- Ni7Si4 (P-6m2): DFT (PBEsol) DOS near EF (about ±0.4 eV) 0.491 states/eV per atom
- Pd3Na (I4/mmm, tetragonal), In substitutional on Pd (In_Pd) (site 1 of 2), 1 in 24: DFT (PBEsol) (remark: doubtful) DOS near EF (about ±0.4 eV) 0.797 states/eV per atom
- ZrHf4N5 (I4/mmm, tetragonal): WC DOS near EF (about ±0.4 eV) 0.304 states/eV per atom
- Mo3TaS8 (Pmm2, orthorhombic), P substitutional on S (P_S) (site 1 of 4), 1 in 16: rev-vdW-DF2 DOS near EF (about ±0.4 eV) 0.300 states/eV per atom
- C15 LaRu2 (Fd-3m), Pt substituting for Ru, 1 in 16: BLYP DOS near EF (about ±0.4 eV) 1.324 states/eV per atom
- Ta2HfSr3O9 (Cmmm, orthorhombic): DFT (r2SCAN) DOS near EF (about ±0.4 eV) 0.181 states/eV per atom
- CuMg6Sb (Amm2, orthorhombic), In substitutional on Mg (In_Mg) (next to 10 Mg and 2 Sb), 8.33% In: DFT (PBEsol) DOS near EF (about ±0.4 eV) 0.352 states/eV per atom
- Pt2SSe3 (P3m1), Cl substituting for Se (site 1 of 6), 1 in 18: DFT (r2SCAN) DOS near EF (about ±0.4 eV) 0.237 states/eV per atom
- Ta2Ag2S3Te3 (Amm2, orthorhombic), As substitutional on S (As_S) (3-fold site), 16.7% As: r2SCAN+rVV10 DOS near EF (about ±0.4 eV) 0.227 states/eV per atom
- Ge7C (P-3m1): DFT (PBE) DOS near EF (about ±0.4 eV) 0.112 states/eV per atom
- ZnCu3 (P-6m2, hexagonal): DFT-LDA DOS near EF (about ±0.4 eV) 0.269 states/eV per atom
- Pt3S2Se4 (C2/m, monoclinic), neutral Se on the S site (Se_S), 27-atom cell: DFT-LDA (remark: doubtful) DOS near EF (about ±0.4 eV) 0.243 states/eV per atom
- W2Nb5TiC4 (Pm, monoclinic): DFT (PBEsol) DOS near EF (about ±0.4 eV) 0.431 states/eV per atom
- palladium diselenide (Pbca, orthorhombic), neutral Se on the Pd site (Se_Pd), 24-atom cell: optB88-vdW DOS near EF (about ±0.4 eV) 0.526 states/eV per atom
- TaNbMn4 (F-43m), neutral Mn-on-Nb antisite, 24-atom cell: DFT (PBEsol) DOS near EF (about ±0.4 eV) 1.414 states/eV per atom, spin polarization P close to the Fermi level -5.40 %, highest spin moment of any atom 2.709 μ_B
- β-tin silicon, neutral vacancy (V_Si), 32-atom cell: DFT (PBEsol) (remark: doubtful: the k-mesh, or the interpolation on it, may be too coarse) DOS near EF (about ±0.4 eV) 0.367 states/eV per atom